corundum (alumina), C-C pair ($\mathrm{C_{Al}}$–$\mathrm{C_{Al}}$), charge -2, atom: C with 1 C at 1.31 Å and 2 O at 1.32 to 1.42 Å, part of the defect
functional: r2SCAN
remark: leaves out electrons in basins with no nucleus
ground-state partial charge on carbon from Bader analysis: 1.33 e

neutral Be atom interacting with a neutral Sn atom in vacuum, spin treatment: unrestricted, state: lowest found
functional: scalar-relativistic r2SCAN
net number of unpaired electrons at 0.9 Å: 2
net number of unpaired electrons at 1 Å: 2
net number of unpaired electrons at 1.1 Å: 2
net number of unpaired electrons at 1.2 Å: 2
net number of unpaired electrons at 1.3 Å: 2
net number of unpaired electrons at 1.4 Å: 2

titanium disilicide in Fddd, Ni-on-Ti substitution ($\mathrm{Ni_{Ti}}$), axes labelled so that c > b > a
functional: r2SCAN
remark: not checked against measurements
E$_{f}$ − E$_{f}$,min for Ni sites, Ti-rich limit bounded by zero native defect formation energy: 1.82 eV
E$_{f}$ − E$_{f}$,min for Ni sites, Si-rich limit bounded by zero native defect formation energy: 0.00 eV
formation energy above that of the most favorable Ni site, for chemical potentials at the middle of their allowed range: 0.00 eV

SiO$_{2}$ over Si$_{3}$N$_{4}$, N atom (bonded to 3 Si at 1.67 to 1.84 Å; 1.8 Å from the defect's centre; 1.8 Å into the amorphous Si3N4 from the interface) at a Si dangling bond (backed by two N and one O) (charge 0; spin moment 1 μB; 0.7 Å into the amorphous Si3N4 from the interface) in a stack
functional: HSE06
remark: one small model of the interface
N IAO charge (ground state): -1.10 e

polar o-Hf$_{0.5}$Zr$_{0.5}$O$_{2}$ with 3.12% of the cations replaced by Sr and 1.56% of the O sites left vacant as compensation, (001) growth plane, -1% biaxial strain, disorder represented by a single quasi-random Zr$_{16}$Hf$_{15}$SrO$_{63}$ supercell
functional: r2SCAN
remark: not checked against measurements
mean static relative permittivity at constant strain: 22.9
static relative permittivity ε$_{r}$ along the film normal at constant strain: 24.9
average high-frequency dielectric constant ε$_{∞}$: 4.83
static k value along the long a-axis at fixed strain: 20.1
static dielectric constant along b at fixed strain: 23.8
ε$_{cc}$(0) at fixed strain, c being the polar axis: 24.9

interstitial H near the pseudomorphic Al$_{0.25}$Ga$_{0.75}$N/GaN(0001) interface, interface 1: Ga-face GaN(0001)/Al$_{0.25}$Ga$_{0.75}$N, 5.3 Å into GaN, coordination: 1 N (q = +1), 3 Ga (q = -1)
functional: r2SCAN
remark: one site in one model; the same calculation in HSE06 missed its lab check
Fermi level position above the GaN VBM where the stable charge state changes between +1 and -1: 2.26 eV

adsorbed N atom on the Si-terminated TiSi(210) surface (b < c < a)
functional: rev-vdW-DF2
remark: this method missed its lab check
reaction energy of formation from gaseous NH$_{3}$ and gaseous H$_{2}$: -0.37 eV

fluorinated rutile SnO2(110), with 9.3 F per nm², reaction Sn(acac)* + 3 F* → Sn vacancy + SnF3(acac)(g) at a top Sn atom (originally bonded to 5 O and 1 F), 1.29 nm² cell
functional: RPBE//r2SCAN+rVV10
remark: not checked against measurements; sensitive to the slab's thickness
desorption energy of the etching product: 1.35 eV

wurtzite AlN alloyed with Lu at 4.17% of the cation sites, zero stress, one Al$_{46}$Lu$_{2}$N$_{48}$ special quasirandom structure (SQS)
functional: r2SCAN+rVV10
remark: not checked against measurements
cell length a: 3.129 angstrom
lattice parameter c: 4.996 angstrom

clean GaN(10-10), with one Sc atom in the nearest like top site that isn't bonded to the site, reaction NH3(g) → NH2* + H* (dissociative adsorption; NH2 goes to the Ga atom and H to the N atom) at two bonded surface atoms (bare Ga and bare N), 1.32 nm² cell
functional: rev-vdW-DF2//r2SCAN+rVV10
remark: not checked against measurements
ΔE$_{rxn}$ from the separated reactants to the product: -2.62 eV

MgCp2 adsorbed on a free sheet of graphene, undissociated, 0.77 molecules/nm²
functional: r2SCAN+rVV10
distortion energy of the surface on adsorption: 0.00 eV
deformation energy of the adsorbate: 0.00 eV
interaction energy between the deformed adsorbate and the deformed surface: -0.46 eV
ΔE$_{c}$,nl on adsorption (nonlocal dispersion term): -0.34 eV

rock-salt titanium nitride in Fm$\bar{3}$m, Ag-vacancy pair ($\mathrm{Ag_{Ti}}$–$\mathrm{V_{Ti}}$), lowest-energy state along the hop path
functional: PBEsol
remark: a rival form or path lies close; not checked against measurements
defect relaxation volume: 3.5 Å³